First-principles data

According to r²SCAN, In4B [P2/m] has a cell volume per atom of 23 Å^3/atom.
At the r²SCAN level, tetragonal Rb3Li(O2)4 [I4/mmm, #139] shows a cell volume per atom of 17 Å^3/atom.
According to r²SCAN, cubic Ti2VN4 [Fd-3m, #227] has a cell volume per atom of 10 Å^3/atom.
At the r²SCAN level, WC-type CrC shows a cell volume per atom of 8 Å^3/atom.
According to r2SCAN+rVV10, monoclinic Hf2SnO5 [P2_1/c, #14] has a cell volume per atom of 13 Å^3/atom.
At the r2SCAN+U level, MnTi25O52 [I-4] shows a cell volume per atom of 11 Å^3/atom.
According to r²SCAN, monoclinic Pt2IrO6 [C2/m, #12] has a cell volume per atom of 11 Å^3/atom.
According to r²SCAN, monoclinic LaY2GaO6 [Cm, #8] has a cell volume per atom of 14 Å^3/atom.
At the r2SCAN+rVV10 level, monoclinic SiB2O5 [P2_1, #4] shows a cell volume per atom of 11 Å^3/atom.
At the r²SCAN level, Mo2Co3Si Laves phase shows a cell volume per atom of 12 Å^3/atom.
At the r²SCAN level, monoclinic RbSmGaH7 [P2_1, #4] shows a cell volume per atom of 15 Å^3/atom.
According to r2SCAN+rVV10, trigonal TaVSbTe6 [P-3, #147] has a cell volume per atom of 29 Å^3/atom.